formula & space group & system & theory & remark & computed energy gap [eV] \\
\hline
sodium lutetium sulfide (NaLuS2) & R-3m, rhombohedral & +3.6% shear strain between [1-100] and [11-20] & HSE06@PBE & - & 3.3 \\
Ga2Se2Te & R-3m, rhombohedral & - & r2SCAN+D3(BJ) & - & 0.0 \\
VWN2 & R-3m, rhombohedral & at 5 GPa & DFT-r2SCAN & doubtful & 0.0 \\
ZrGeO4 & Cmmm & - & LDA (VWN) & - & 1.3 \\